First-principles data

## Cu<sub>2</sub>FeGeS<sub>4</sub> in I-4, #82
r2SCAN meta-GGA results
electron DOS effective mass: 2.9 mₑ
effective density of states in the conduction band at 300 K: 1.3e+20 cm⁻³
E(next same-spin CB) − E(lowest CB): 0.47 eV
effective mass of a hole (m*<sub>h</sub>): 2.3 mₑ
valence-band density-of-states effective mass: 5.3 mₑ
effective valence band density of states (300 K): 3.1e+20 cm⁻³

## Zr3FeRh2 in P4/mmm
r2SCAN meta-GGA results
magnetic moment per atom: 0.18 μB per atom

## CsRbIrF6 in P312
r2SCAN meta-GGA results
mean net atomic charge of Cs from Bader analysis: 0.95 e
mean net atomic charge of Rb from Bader analysis: 0.92 e
mean net atomic charge of Ir from Bader analysis: 2.16 e
mean net atomic charge of F from Bader analysis: -0.67 e

## strontium calcium gold phosphide SrCaAu<sub>2</sub>P<sub>2</sub> in P-3m1, #164
r2SCAN meta-GGA results
Sr 4d contribution to N(E<sub>F</sub>) in states per eV per Sr atom: 0.074
Ca 3d contribution to N(E<sub>F</sub>) in states per eV per Ca atom: 0.039
Au 5d contribution to N(E<sub>F</sub>) in states per eV per Au atom: 0.011
P 3p contribution to N(E<sub>F</sub>) in states per eV per P atom: 0.034

## magnesium gallium tin arsenide MgGa<sub>2</sub>SnAs<sub>4</sub> in I-42m, #121
GW (G0W0@r2SCAN) results
calculated electronic band gap: 1.30 eV

## titanium ruthenium antimonide Ti<sub>2</sub>Ru<sub>3</sub>Sb<sub>2</sub> in R3m, #160
r2SCAN shifted to the HSE06 gap results
n<sub>o</sub>(589 nm): 6.84
refractive index n<sub>c</sub> at 589 nm: 6.66

## Nb<sub>6</sub>IrSn intermetallic in Pm-3, #200
r2SCAN meta-GGA results
optical absorption per unit volume of a small spherical particle in water between 400 and 700 nm: 11 μm²/μm³
optical absorption per unit volume of a small spherical particle in water between 700 and 1350 nm: 2.6 μm²/μm³

## Sc2Rh4GaSn in R-3m
r2SCAN meta-GGA results
density: 9.17 g cm⁻³